We ran r²SCAN + defect scattering theory on W on Rh's site in Rh (Fm-3m) and found that its dilute-limit defect resistivity per at.% is 2.22 μΩ cm per at.%.
We ran DFT-PBEsol on Pd₂As (Cmc2₁) (r²SCAN meta-GGA geometry, axes labelled b, c, a from longest to shortest) and found that its product of bulk resistivity and electron mean free path for current along a, with constant mean free path is 25.0 ×10⁻¹⁶ Ω m², its resistivity–mean free path product for transport along b, constant-λ approximation is 25.1 ×10⁻¹⁶ Ω m², its ρ₀λ product along c (constant mean free path approximation) is 25.5 ×10⁻¹⁶ Ω m² and its resistivity-mean free path product ρλ in the constant-λ approximation (from the orientationally averaged conductivity) is 25.2 ×10⁻¹⁶ Ω m².
We ran HSE06 + Boltzmann transport with a constant relaxation time on NaSn₂As₂ (R3̄m) (r2SCAN-relaxed structure) (remark: the same calculation in r2SCAN missed its lab check on Hall coefficients for a constant mean free path; without dispersion, so weakly bound layers or chains may lie too far apart; the mean Hall coefficient's sign depends on the scattering that is assumed; so anisotropic that a polycrystal's value can lie far from the mean) and found that its ordinary Hall effect (OHE) coefficient in a weak a-axis magnetic field at 295 K (negative for electrons) is -8.24 ×10⁻¹⁰ m³/C, its normal Hall coefficient at 295 K in a weak magnetic field parallel to c (negative for n-type conduction) is -4.79 ×10⁻¹⁰ m³/C and its ordinary R_H at 295 K (low-field limit, directional average, negative if electron-like) is -7.09 ×10⁻¹⁰ m³/C.
We ran rev-vdW-DF2//r²SCAN+rVV10 on the reaction Ru(EtCp)2 → Ru(EtCp)* + EtCp* (Ru(EtCp)2 = bis(ethylcyclopentadienyl)ruthenium) at a full inhibitor layer of bis(dimethylamino)dimethylsilane (bound by SiMe2(NMe2)2 → SiC4H12N* + C2H6N*; 1.3 per nm²) on bare W(110) (1.48 nm² cell) (remark: not checked against measurements; the inhibitors move aside, over an unknown barrier) and found that its reaction energy from the separated reactants to the adsorbed products is 0.63 eV.
We ran transition-state theory on optB88-vdW//r²SCAN+rVV10 on the reaction OH* + BuPO3H2 → O2P(OH)Bu* + H2O (BuPO3H2 = butylphosphonic acid) on TiN(111), with a full layer of O in the places of the next N, and H on one O in three (0.93 nm² cell, gas at 10 Pa) (remark: r2SCAN+rVV10 missed its lab check on sticking probabilities; from a constrained structure, not a true saddle; with estimated vibrations) and found that its log10 of the net rate per site in s⁻¹ at 150 °C, ignoring competing reactions is -17.7, its log10 of the net rate per site in s⁻¹ at 250 °C, ignoring competing reactions is -12.5, its log10 of the net rate per site in s⁻¹ at 350 °C, ignoring competing reactions is -11.0 and its log10 of the net rate per site in s⁻¹ at 450 °C, ignoring competing reactions is -10.0.
We ran hybrid DFT (HSE06) on the V_N–O_N complex in c-BN (minimum-energy configuration at every charge state) (remark: not checked against measurements) and found that its hydrostatic strain-induced shift in formation energy for charge state q = 0 at ΔV/V = -1.5% is -43 meV, its hydrostatic strain-induced shift in formation energy for charge state q = 0 at ΔV/V = +1.5% is 30 meV, its formation energy relative to the unstrained crystal at -2% biaxial strain in the (001) plane, most stable orientation, defect charge 0 is -284 meV, its formation energy relative to the unstrained crystal at +2% biaxial strain in the (001) plane, most stable orientation, defect charge 0 is -47 meV, its E_form(ε = -1%) − E_form(ε = 0), uniaxial σ ∥ [110], q = 0, lowest-energy orientation is -175 meV and its E_form(ε = +1%) − E_form(ε = 0), uniaxial σ ∥ [110], q = 0, lowest-energy orientation is -164 meV.
When CH₃CHCH adsorbed on the Al-terminated Al₃Ti(110) surface is calculated with rev-vdW-DF2, the sum of net atomic Bader charges over the adsorbate is -1.37 e, the work function shift on adsorption at 1 adsorbate per 1.4 nm² is -0.32 eV and the top harmonic vibrational frequency of the adsorbed species is 3012 cm⁻¹.
When the gas-phase ion-pair formation e⁻ + Si(tBu)F3 → Si(tBu)F2⁺ + F⁻ + e⁻ is calculated with r²SCAN-D4//ωB97X-D3(BJ) (remark: not checked against measurements), the thermochemical onset at 0 K is 10.95 eV.
When a N_Si center in zinc blende Si₀.₅Ge₀.₅ (F4̄3m) (ordered alloy phase, tetrahedral (Td) center, charge state 0) is calculated with RPBE at r²SCAN's lattice (remark: the cell may be too small; may depend on the cell's size and k-points), the interatomic distance d_N–Ge from the defect N, averaged over 4 adjacent Ge atoms is 2.145 Å.
We ran r²SCAN+rVV10//rev-vdW-DF2 on a surface-bound CH₃ layer on (010)-oriented ScSi with scandium–silicon termination (unit cell with c < a < b) (A = 1.16 nm²) (remark: not checked against measurements) and found that its mean adsorption energy per adsorbate at 0.9 per nm² (negative values mean binding) is -2.22 eV, its mean adsorption energy per adsorbate at 3.4 per nm² (negative values mean binding) is -2.25 eV, its mean adsorption energy per adsorbate at 5.2 per nm² (negative values mean binding) is -2.05 eV, its mean adsorption energy per adsorbate at 6.9 per nm² (negative values mean binding) is -1.95 eV, its mean adsorption energy per adsorbate at 8.6 per nm² (negative values mean binding) is -1.76 eV and its mean adsorption energy per adsorbate at 13.8 per nm² (negative values mean binding) is -1.07 eV.
We ran HSE06 on r²SCAN+rVV10 geometries on an m-HfO₂ (1̄01) slab in vacuum (P21/c, 8 cation layers) (3 × (O → NH) per face per cell, cell area 35 Å²) (remark: not checked against measurements; sensitive to the arrangement of H) and found that its absolute difference in E_vac between the top and bottom surfaces is 0.01 eV and its ionization energy shift with respect to the bare film (referenced to the bulk band edge, average of both faces) is -1.67 eV.
We ran one-shot HSE06 on r²SCAN+rVV10 orbitals and geometries on a Pca2_1 ZrO₂ (110) slab in vacuum (8 cation layers) (polar axis along c, under -3% biaxial strain, clean surfaces) (remark: not checked against measurements; it may have no barrier to the lower form; only metastable) and found that its γ_surf (mean of both faces, relative to the equally strained crystal) is 1.7 J/m^2 and its ΔE vs. unstrained bulk m-phase (P21/c) is 600.5 meV per cation.
When the reaction Zr* + 4 F* + 2 HI(g) → Zr vacancy + ZrF2I2(g) + 2 HF(g) at a top Zr atom (originally bonded to 6 F) on (100) face of β-ZrF₄ (cell area 1.54 nm²) is calculated with ωB97M-V//r²SCAN+rVV10 (remark: r2SCAN+rVV10 missed its lab check on which materials etch), the overall reaction energy, normalized per atom removed is 4.20 eV.
We ran DFT-PBEsol on ScRhGe (P-62m) (r2SCAN structure) and found that its mean Fermi velocity v_F is 5.49 ×10⁵ m/s.
We ran HISS on a Cr_Si center in low quartz (SiO₂) (net spin moment: 2 μB for charge 0, 3 μB for charge -1) (remark: such values missed their lab check) and found that its spectral width of the emission at T = 0 K (e⁻ capture, initial q = 0) is 0.64 eV and its PL band width W(0 K) for hole capture by the -1 state is 0.65 eV.
We ran RPBE + defect scattering theory on O substituting for Si in an off-center position in TiSi₂ (Cmcm) (4c Si position, closest atom Si at 2.51 Å) (remark: not checked against measurements) and found that its Δρ_0,avg/c in the dilute limit is 74.5 μΩ cm per at.%.